Calculated properties

crystal & space group & system & theory & remark & lowest q = 0 optical phonon frequency ν_opt (minus sign if imaginary) [cm⁻¹] \\
\hline
Cs2ZrF4I2 & P4/mmm & - & PBE & - & -97.75 \\
ZrSiS & P4/nmm, no. 129 & - & MACE-MPA-0 (machine-learned potential) & - & 141.8 \\
Y2PF3 & Cmmm & - & r2SCAN & doubtful: two programs disagree under PBEsol & -42.31 \\
IrAl2 & Fm-3m, no. 225 & - & LDA & - & 249.8 \\
GeSi2N4 & Imma & +0.8% biaxial strain in the (001) plane & SevenNet-0 (machine-learned potential) & - & 162.3 \\
InP & P63mc, no. 186 & keeping the InAs lattice & PBEsol & - & 57.26 \\
PbGa2H2 & P-3m1, no. 164 & - & PET-OMat-S (machine-learned potential) & - & -64.33 \\
La2TiFeS6 & Fm-3m, no. 225 & - & SevenNet-l3i5 (machine-learned potential) & - & -151.8 \\
Cs3La3Si2Cl4 & Cc, no. 9 & - & PET-OMat-S+D3(BJ) (machine-learned potential) & - & 23.33 \\
LaIr3Si2 & P6/mmm, no. 191 & keeping the LaIr3Ge2 lattice & PBEsol & - & 48.13 \\
CdZnO2 & P3m1, no. 156 & +0.75% isotropic strain within the (0001) plane & PET-OMat-S (machine-learned potential) & - & 71.76 \\
In3AlN4 & P3m1 & on the lattice of Ga3AlN4 & PBEsol & - & -49.01 \\